Simulation summary

LDA gives a neutral oxygen self-interstitial in ferroelectric LiTaO₃ (40-atom host supercell, chemical potentials taken from the elemental phases) (remark: doubtful: it includes the strain energy of another functional's geometry) an E_f of 1.0 eV.
HSEsol gives a BiCuSeO(100) slab [P4/nmm] (7.9 Å slab) an EA of 3.8 eV.
GGA-PBE predicts that the (11-20) surface of hexagonal La2O2S [P-3m1] (10.2 Å film) has a ⟨dNN⟩ of 2.458 Å, a slab thickness between the outermost nuclei of 8.242 Å and a min. internuclear distance of 2.284 Å.
rev-vdW-DF2 gives Ti substituting for Cr in FeCr2S4 [I41/amd] (1 in 8) a DOS within ~0.4 eV of EF of 0.597 states/eV per atom, a near-EF spin polarization of 59.89 %, a net spin magnetic moment per cell of 5.985 Bohr magnetons and a largest on-site spin moment of 2.667 Bohr magnetons.
HSE predicts that the (111) surface of cubic Ag2O [Pn-3m] (8.1 Å film) has a VBM depth below vacuum of 5.8 eV.
GGA-PBEsol predicts that CrNb₃S₆ [P6₃22] has a DOS within ~0.4 eV of EF of 0.265 states/eV per atom, a near-EF spin polarization of 47.95 % and a largest on-site spin moment of 2.455 Bohr magnetons.
r²SCAN predicts that a bcc In(001) slab (7.4 Å slab) has a ⟨dNN⟩ of 3.219 Å, a slab thickness between the outermost nuclei of 5.443 Å and a min. internuclear distance of 3.216 Å.
PET-MAD-S 1.6 (machine-learned potential) predicts that arsenic incorporated on the silicon sublattice in CaF2-type NiSi₂ (1 out of 16) has a ΔE_sub of 1.2 eV.
MACE-MPA-0 (machine-learned potential) gives Mo4Al2CN [P-3m1] a bulk modulus B of 189 GPa.
PET-MAD-S 1.6 (machine-learned potential) predicts that ordered Al₀.₂₅In₀.₂₅Ga₀.₅Sb₀.₅As₀.₅ [Pm] has a cell volume per atom of 27 Å^3/atom.
RPBE gives a (0001) slab of Y₂O₃ (≈10 Å thick, Y → Ga substitution at the outermost Y sites) a VBM depth below vacuum of 6.2 eV.
GGA-PBEsol predicts that chalcopyrite AgGaSe2 [I-42d] has an a-axis lattice constant of 5.917 Å, a lattice parameter c of 11.11 Å, a crystal density of 5.733 g/cm³, a ⟨dNN⟩ of 2.470 Å and a min. internuclear distance of 2.426 Å. As measured, it has a = 5.985, c = 10.9 Å (chalcopyrite, 298 K) and a density of 5.84 g/cm³ (chalcopyrite, X-ray).
GGA-PBE predicts that an epsilon-Ag₃Sn(100) slab (7.3 Å slab) has a specific surface energy of 0.6 J/m².
PET-OMat-S (machine-learned potential) predicts that ordered Pb₂SnS₂Te₀.₅Se₀.₅ [Amm2] has a cell volume per atom of 29 Å^3/atom.
r²SCAN gives Ni substituting for Cu in Li2CuSn [F-43m] (12.5% Ni) a DOS within ~0.4 eV of EF of 0.278 states/eV per atom.
GGA-PBEsol gives Ga substituting for Ge in thortveitite-type In2Ge2O7 [C2/m] (1 in 6) a net spin magnetic moment per cell of 1 Bohr magnetons and a largest on-site spin moment of 0.279 Bohr magnetons.
HSE03 predicts that an atomically thin sheet of Sn₂ZnO₃ [P2₁/m] (2-layer) has a calculated Eg (direct) of 2.156 eV.
GGA-PBE gives a CaV₂O₆(010) slab [C2/m] (3.7 Å slab) a calculated Eg (direct) of 2.576 eV.
HSE06@PBE predicts that a thortveitite-type Y₂Si₂O₇(110) slab (16.3 Å slab) has a VBM depth below vacuum of 7.6 eV.
PET-OMAD-S (machine-learned potential) predicts that a BiSbTe₄(010) slab [C2/m] (9.2 Å slab) has a specific surface energy of 0.2 J/m².
HSE gives ordered AlP₀.₂As₀.₈ [Cm] a calculated largest energy gap near the Fermi level of 2.110 eV and a calculated occupied-unoccupied gap of 2.110 eV.
r²SCAN gives a MgS(101̄0) slab [P6₃mc] (10.5 Å slab) an EA of 3.7 eV.
GGA-PBEsol predicts that HfTa₄C₅ [C2/m] has a cell volume per atom of 11 Å^3/atom.
vdW-DF-C09 predicts that GeBiSbTe4 [R3m] (remark: doubtful: it includes the strain energy of another functional's geometry) has a formation energy per atom of -0.2 eV atom⁻¹.
GGA-PBE gives the (11-20) surface of Al4C2Si [R-3m] (7.1 Å film) a specific surface energy of 1.1 J/m².
PBE+D3(BJ) predicts that a neutral S vacancy in NbSSe [P-6m2] (24-atom cell) has a mean outward displacement of first-shell atoms from the defect site of 0.157 Å and a maximum host-atom displacement of 0.446 Å.
GGA-PBEsol gives the (110) surface of MgGeAs2 [I-42d] (6.3 Å film) a calculated Eg (direct) of 0.397 eV.
GGA-PBE predicts that an atomically thin sheet of Ge₃AsP₂ has a mixing energy relative to isostructural GeP and GeAs sheets of 3.942 meV per atom.
GGA-PBE gives a CrCdSTe(112̄0) slab [P3m1] (7.6 Å slab) a largest on-site spin moment of 3.070 Bohr magnetons.
r²SCAN predicts that a NbMo₂(100) slab [Fmmm] (4.8 Å slab) has a DOS within ~0.2 eV of EF of 1.197 states/eV per atom.
r²SCAN gives zinc incorporated on the aluminum sublattice in ordered Ga₀.₆Al₀.₄N [I4̄m2] (Zn doping level: 10%) a net spin magnetic moment per cell of 0.966 Bohr magnetons and a largest on-site spin moment of 0.104 Bohr magnetons.
GGA-PBEsol predicts that gallium incorporated on the tin sublattice in MgSnO₃ [R32] (Ga doping level: 12.5%) has a net spin magnetic moment per cell of 0.996 Bohr magnetons and a largest on-site spin moment of 0.128 Bohr magnetons.